ZrPd4Zn2In [P4/mmm] by DFT-r2SCAN → interband contribution to ε_2 at 0.5 eV 44, interband contribution to ε_2 at 0.75 eV 29, interband contribution to ε_2 at 1 eV 24, interband contribution to ε_2 at 1.25 eV 18, interband contribution to ε_2 at 1.5 eV 15, interband contribution to ε_2 at 2 eV 11